First-principles data

| Crystal | Functional | Remark | Result |
|---|---|---|---|
| L10 NbIr(101) on orthorhombic Si2N2O(010) | r²SCAN+rVV10 | this method failed a lab check: work of separation | interfacial work of separation 3.47 J/m² |
| β-silicon nitride-type Si3N4(0001)–Sn(100) interface | r²SCAN+rVV10 | - | interfacial separation 2.32 angstrom |
| crystalline TiZrC2/a-Al2O3 interface, with 4.5 interfacial O atoms per nm² | r²SCAN with HSE06 band edges | a learned potential made the glass; doubtful | hole Schottky barrier 4.61 eV |
| A15 Nb3Te(110) on cubic TiNiSn(110) | r²SCAN+rVV10 | this method failed a lab check: work of separation | interfacial work of separation 3.84 J/m² |